Computed values

compound & space group & case & theory & result \\
\hline
strontium zirconium trioxide (100) surface & Pnma & 5.8 Å film & DFT-PBEsol & electron affinity χ 1.72 eV \\
elemental potassium & - & thin (0001)-oriented layer, about 8 Å thick, with Na for the outermost K & PBE+D3(BJ) & work function 2.50 eV \\
YSn$_3$ (111) surface & Pm$\bar{3}$m & 5.3 Å film & DFT-PBEsol & work function 3.99 eV \\
InGaAsSb & P3m1 & - & DFT-PBE & average volume per atom 29.9 Å^3/atom \\